DFT results

r2SCAN+rVV10 gives triclinic C₁₀H₇ClN₄ (space group P1̄, No. 2) an electron occupation of the 3p subshell per chlorine atom of 5.1 and a Cl 3p-band center vs. VBM (occupied states) of -2.42 eV.
r2SCAN+rVV10 shifted to the HSE06 gap gives monoclinic CsYAs₂S₇ (space group C2, No. 5) a refractive index n for 589 nm light polarised normal to (001) of 2.31, an index of refraction for b-polarized light (589 nm) of 2.33 and a refractive index at 589 nm for light polarized along a of 2.39.